DFT results

Formula & Space group & System & Theory & Result & experiment \\
\hline
MgLa$_{2}$Zn & P4/mmm & - & GGA-PBEsol & elastic constant C13 36.17 GPa; elastic constant C33 49.68 GPa; elastic constant C44 38.71 GPa; Drude plasma energy (mean over directions) 3.690 eV; Drude plasma energy (in the basal plane) 3.408 eV; Drude plasma energy (along c) 4.197 eV & - \\
CsNa$_{2}$P & Pmmn & - & GGA-PBEsol & lowest optical phonon at the zone centre (negative if imaginary) 41.48 cm⁻¹ & - \\
krypton & P6$_{3}$/mmc & under 1 GPa & rVV10 & theoretical band gap 6.8 eV & Kr (solid) at ambient pressure: band gap 11.6 eV (ionization to conduction band bottom) \\
ZrGeS2Se2 & #164 & - & TASK & hole mass (harmonic mean over directions) 0.526 m_e & - \\
MoRu$_{3}$Ge$_{2}$ & P4/mmm & - & HSE12s & volume 14 Å³ per atom & - \\
dicobalt silicide & P$\bar{6}$2m & - & HISS & density of states within about 0.2 eV of the Fermi level 0.175 states/eV per atom; spin polarisation near the Fermi level -4.51 %; largest spin moment on one atom 1.479 μB & - \\
MoCuAl2 & P4/mmm & - & GGA-PBEsol & longitudinal speed of sound in a polycrystal 6.451 km/s; transverse speed of sound in a polycrystal 3.503 km/s; elastic Debye temperature 485.2 K & - \\
WAl & Pmma & in the unit cell of WIr & r2SCAN+D3(BJ) & density of states within about 0.2 eV of the Fermi level 0.475 states/eV per atom; mean Fermi velocity 6.112 10⁵ m/s & - \\